Simulation summary

r2SCAN predicts that interstitial P in Ni3Si [Pm-3m] (most stable site, P next to 6 Ni and 2 Si) has a d_min(P-Ni) of 2.01 angstrom, a d_min(P-Si) of 2.29 angstrom and a distance from P to the nearest ideal Ni lattice site of 1.32 angstrom.